Simulation summary

r2SCAN predicts that FeB-type YNi has a crystallographic density D_x of 6.10 g cm⁻³, a ΔE vs. competing phases of -28 meV atom⁻¹, a cohesive energy of 4.76 eV atom⁻¹ and a density of states at the Fermi level of 0.70 per eV per atom.
r2SCAN predicts that NaCu4Sb2 (#166) has a formation enthalpy of -0.12 eV atom⁻¹.